Computed values

Q: What does DFT-PBEsol give for a neutral Ge<sub>Si</sub> center (site 5 of 5) in SnSi<sub>5</sub>CGe<sub>5</sub> [No. 8] (36-atom cell) (remark: doubtful: it relaxed to a cell whose proportions differ from the given one's by over 8%)?
A: The density of states within about 0.4 eV of the Fermi energy is 0.105 states/eV per atom.

Task: estimate the HSE12+SOC result for IrRhGe<sub>4</sub> [No. 141].
Answer: density of states within about 0.4 eV of the Fermi energy 0.303 states/eV per atom

Task: estimate the DFT-PBEsol result for a W<sub>Y</sub> center in AlB2-type yttrium diboride [No. 191] (1 in 18).
Answer: density of states within about 0.4 eV of the Fermi energy 0.311 states/eV per atom

Task: estimate the LDA+SOC result for Sb substituting for Nb in NbRh3 [Pm-3m] (25% Sb).
Answer: density of states within about 0.4 eV of the Fermi energy 0.725 states/eV per atom